Computed values

Hf1 N2 V2 W1 (P4mm) by MS0 → density of electronic states g(E) within roughly 0.4 eV on either side of the Fermi level 0.520 states/eV per atom
ordered Sc4.5In1.5N (P-3m1), Bi(In) defect (site 2 of 2), substitution level 1/6 by HSE12s → density of electronic states g(E) within roughly 0.4 eV on either side of the Fermi level 0.725 states/eV per atom
Au2 Pd1 Sn1 (I-4m2), Ag(Pd) defect, substitution level 1/8 by r²SCAN+SOC (remark: doubtful) → density of electronic states g(E) within roughly 0.4 eV on either side of the Fermi level 0.420 states/eV per atom
Ge2 Pd1 Sr2 (C2/m), V(Ge)^{×} defect (3-fold site), supercell size: 30 atoms by DFT-PBEsol → density of electronic states g(E) within roughly 0.4 eV on either side of the Fermi level 0.551 states/eV per atom
ScMn6Ge6 (P6/mmm), Sb substituting for Ge (site 3 of 3), 1 in 18 by DFT-r2SCAN → density of electronic states g(E) within roughly 0.4 eV on either side of the Fermi level 0.386 states/eV per atom, electron spin polarization in an energy window around EF -8.46 %, total magnetic moment per cell 38.05 μ_B, largest local spin magnetic moment μ_spin 2.475 μ_B
Zr5Te4 (I4/m), V substituting for Zr (12-fold site), 1 in 15 by DFT-PBEsol → density of electronic states g(E) within roughly 0.4 eV on either side of the Fermi level 0.607 states/eV per atom
Si1 Zr2 (I4/mcm), Re(Si) defect, 12.5% Re substitution by r²SCAN+SOC → density of electronic states g(E) within roughly 0.4 eV on either side of the Fermi level 0.714 states/eV per atom
C3 N3 Si2 Ti8 (P-3m1), Sn(Si) defect, 16.7% Sn substitution by DFT-r2SCAN → density of electronic states g(E) within roughly 0.4 eV on either side of the Fermi level 0.323 states/eV per atom
Sb2 Sn1 Sr2 (P4/mbm), V(Sn)^{×} defect, supercell size: 30 atoms by DFT-HSE06 → density of electronic states g(E) within roughly 0.4 eV on either side of the Fermi level 0.346 states/eV per atom
Nb2PtNi (I4/mmm), neutral Nb-on-Ni antisite, 36-atom cell by DFT-PBEsol → density of electronic states g(E) within roughly 0.4 eV on either side of the Fermi level 0.778 states/eV per atom
Ag2 Ba1 Cu1 F8 (I-4) by DFT-PBEsol → density of electronic states g(E) within roughly 0.4 eV on either side of the Fermi level 0.282 states/eV per atom, electron spin polarization in an energy window around EF 27.58 %, largest local spin magnetic moment μ_spin 0.557 μ_B
Ga1 Sc3 Zn2 (P-3m1), Zr(Sc) defect (8-fold site), substitution level 1/18 by DFT-PBEsol → density of electronic states g(E) within roughly 0.4 eV on either side of the Fermi level 0.720 states/eV per atom
Cr4AuGaC2 (P-6m2), neutral Cr vacancy (site 2 of 2), 32-atom cell by GAM (remark: doubtful: the cells may be in different spin or electronic states, so their differences needn't come from the stated change) → density of electronic states g(E) within roughly 0.4 eV on either side of the Fermi level 0.812 states/eV per atom
Pt1 Rh9 Ru2 (P4/mmm), V(Rh)^{×} defect (site 1 of 4), supercell size: 48 atoms by DFT-PBEsol → density of electronic states g(E) within roughly 0.4 eV on either side of the Fermi level 1.242 states/eV per atom
Al1 Cu1 Pt2 (P4/mmm), Ag(Cu) defect, substitution level 1/8 by DFT-PBEsol → density of electronic states g(E) within roughly 0.4 eV on either side of the Fermi level 0.214 states/eV per atom
Hf3Co2Zn3 (P31m), Fe substituting for Co, 1 in 6 by MS1 → density of electronic states g(E) within roughly 0.4 eV on either side of the Fermi level 0.655 states/eV per atom
1T-VS2 (P-3m1) by optPBE-vdW → density of electronic states g(E) within roughly 0.4 eV on either side of the Fermi level 0.626 states/eV per atom, electron spin polarization in an energy window around EF 11.05 %, largest local spin magnetic moment μ_spin 0.592 μ_B
Cu4 Pd1 (P42/m), Zn(Cu) defect (site 2 of 4), substitution level 1/32 by MS1 → density of electronic states g(E) within roughly 0.4 eV on either side of the Fermi level 0.315 states/eV per atom
Fe1 Si1 U1 (Pnma), V(Fe)^{×} defect, supercell size: 24 atoms by DFT-r2SCAN (remark: doubtful) → density of electronic states g(E) within roughly 0.4 eV on either side of the Fermi level 0.907 states/eV per atom, electron spin polarization in an energy window around EF 29.61 %, total magnetic moment per cell 10.93 μ_B, largest local spin magnetic moment μ_spin 2.023 μ_B
La1 Sc1 Zn4 (F-43m), Zr(Sc) defect, substitution level 1/4 by DFT (LDA) → density of electronic states g(E) within roughly 0.4 eV on either side of the Fermi level 0.740 states/eV per atom
CrB-type NbB, Mg(Nb) defect, substitution level 1/14 by HISS+SOC → density of electronic states g(E) within roughly 0.4 eV on either side of the Fermi level 0.195 states/eV per atom
ordered In0.25Ga0.25Al0.5Sb (P-42m) by r²SCAN+SOC → density of electronic states g(E) within roughly 0.4 eV on either side of the Fermi level 0.367 states/eV per atom
Ga1 N2 Ti3 (P63/mmc), O(N) defect, substitution level 1/16 by DFT-r2SCAN → density of electronic states g(E) within roughly 0.4 eV on either side of the Fermi level 0.467 states/eV per atom
Fe4 In1 Zr3 (C2/m) by DFT-r2SCAN → density of electronic states g(E) within roughly 0.4 eV on either side of the Fermi level 0.801 states/eV per atom